(1 1 0)-oriented tetragonal Sn3Te surface in P4/mmm, tetragonal, thickness t = 12.3 Å by r2SCAN meta-GGA → specific surface energy 0.3 J/m²
Ga3Al3N5P in Cm, C substituting for N (site 1 of 5), 1 in 15 by DFT (PBEsol) → substitution energy E_sub 1.9 eV
tetragonal HfCo2Si2 in I4/mmm, tetragonal, Ir dopant on a Hf site, substituted fraction x = 1/5 by LDA (VWN) → electronic density of states near the Fermi level (within about 0.4 eV) 0.582 states/eV per atom
tetragonal In2Zn5S8 in I-4m2, tetragonal, Cd dopant on a Zn site (site 2 of 2), substituted fraction x = 1/10 by HSE06 hybrid DFT → calculated largest E_g near the Fermi energy 2.520 eV, calculated HOMO-LUMO energy gap ΔE_HL 2.520 eV; vs measured: undoped In2Zn5S8 (hexagonal): band gap = 2.84 eV
Al2Si2O7 in P21/c, neutral O vacancy (site 3 of 4), 44-atom cell by HSE06 hybrid DFT → calculated largest E_g near the Fermi energy 6.270 eV, calculated HOMO-LUMO energy gap ΔE_HL 6.270 eV
orthorhombic Ti4Zr3HfAs4 in Amm2, orthorhombic by DFT (PBEsol) → calculated bandgap 0.0 eV
(0001)-oriented hexagonal manganese surface in P63/mmc, hexagonal, thickness t = 9.9 Å by PBEsol+DMFT → largest long-lived d-shell local moment in the paramagnetic state 0.709 μB, largest instantaneous d-electron local moment 2.285 μB, mass enhancement factor 1.668
monoclinic Pb4MgSe5 in C2/m, monoclinic, Ga dopant on a Pb site (site 1 of 2), substituted fraction x = 1/12 by DFT (PBEsol) (remark: doubtful) → M_tot per cell 0.331 μB, largest local spin magnetic moment μ_spin 0.079 μB
Na2CdBr4 in Cmmm by r2SCAN meta-GGA → average volume per atom 29 Å^3/atom
(11-20)-oriented hexagonal Sn3TiSr surface in P63/mmc, hexagonal, thickness t = 3.5 Å by HISS → work function Φ 4.5 eV
tetragonal Ga2V6C in I4/mmm, tetragonal by SG4 → electronic density of states near the Fermi level (within about 0.2 eV) 0.842 states/eV per atom
WTa4, (100) slab, t_film ≈ 7 Å, surface ∥ parent {210}_cubic, outermost Ta → V by HSE06 hybrid DFT → calculated bandgap 0.0 eV
(1 0 1)-oriented tetragonal SnPt4 surface in I4/m, tetragonal, thickness t = 10.2 Å by r2SCAN meta-GGA → avg. NN distance r_NN 2.625 Å, z_max − z_min of the slab's atomic positions 8.788 Å, shortest nearest-neighbor distance 2.534 Å
orthorhombic SnHfO4 in Pmmm, orthorhombic, neutral Sn vacancy defect (site 2 of 2), vs. pure elements, 24 atoms/cell by DFT (PBEsol) → energy of formation 12.3 eV
LaAuZn2Ge in I4mm, (100) surface, 8.5 Å film by AM05 (remark: doubtful: it includes the strain energy of another functional's geometry) → specific surface energy 1.4 J/m²
monoclinic Nb2PdSe6 in C2/m, monoclinic, neutral antisite Pd on the Se sublattice (site 1 of 3), periodic cell with 45 atoms by rVV10 → electronic density of states near the Fermi level (within about 0.4 eV) 0.275 states/eV per atom
CaMnF6 in C2/m, (010) surface, 11.4 Å film by DFT (PBEsol) → ionization potential 7.3 eV
orthorhombic neodymium tritelluride in Cmcm, orthorhombic, 2D form, 1-layer-thick film by r2SCAN+D3(BJ) (remark: doubtful) → electronic density of states near the Fermi level (within about 0.2 eV) 0.293 states/eV per atom
rhombohedral ordered HfAs0.5P0.5 in R-3m, rhombohedral by DFT (PBEsol) → B_0 142 GPa
(1 1 0)-oriented tetragonal TaCrC2 surface in P4/mmm, tetragonal, thickness t = 4.3 Å by HISS → electronic density of states near the Fermi level (within about 0.2 eV) 0.129 states/eV per atom
cubic IrRuTaSc in F-43m, cubic, Mo dopant on a Ta site, substituted fraction x = 1/8 by AM05 → electronic density of states near the Fermi level (within about 0.4 eV) 0.845 states/eV per atom
Mg3CaSr2, (110) slab, thickness ≈ 9 Å, indices referred to the ordered cell, Y substituted for the outermost Ca by HISS+SOC → electronic density of states near the Fermi level (within about 0.2 eV) 0.931 states/eV per atom
orthorhombic NiTaB in Cmcm, orthorhombic by HSE06 hybrid DFT → electronic density of states near the Fermi level (within about 0.2 eV) 0.220 states/eV per atom
orthorhombic Ga3Cu2Sc3 in Cmcm, orthorhombic, Ge dopant on a Ga site (10-fold site), substituted fraction x = 1/18 by r2SCAN meta-GGA → substitution energy E_sub -0.3 eV
TiWCr2N2 in P4mm by r2SCAN meta-GGA → a 2.939 Å, lattice constant c 7.216 Å, ρ 9.686 g/cm³, avg. NN distance r_NN 2.040 Å, shortest nearest-neighbor distance 1.995 Å
(11-20)-oriented rhombohedral Al4PtRu3 surface in R-3m, rhombohedral, thickness t = 6.3 Å by DFT (PBEsol) → specific surface energy 2.5 J/m²
low quartz (silica), neutral Cu at an interstitial site, periodic cell with 27 atoms by DFT (PBEsol) → maximum host-atom displacement 0.642 Å
rhombohedral InPd3Sc4 in R-3m, rhombohedral, neutral antisite Pd on the In sublattice, periodic cell with 32 atoms by DFT (PBEsol) → electronic density of states near the Fermi level (within about 0.4 eV) 0.734 states/eV per atom
double perovskite WNiCa2O6, Mn dopant on a Ni site, substituted fraction x = 1/4 by DFT (PBEsol) (remark: doubtful: the moment doesn't fit the electron count, so bands are partly filled on this k-mesh) → M_tot per cell 10.14 μB, largest local spin magnetic moment μ_spin 3.688 μB
monoclinic RhInF6 in C2/m, monoclinic, 2D form, 3L by HSE12 → calculated bandgap 4.7 eV
(10-11)-oriented rhombohedral Ga8Ni6Mg surface in R-3, rhombohedral, thickness t = 11.2 Å by DFT (PBEsol) → calculated bandgap 0.0 eV
orthorhombic Ga4Zn3AuY2 in C222, orthorhombic, Cd dopant on a Ga site (site 1 of 3), substituted fraction x = 1/12 by HSE06 hybrid DFT → electronic density of states near the Fermi level (within about 0.4 eV) 0.284 states/eV per atom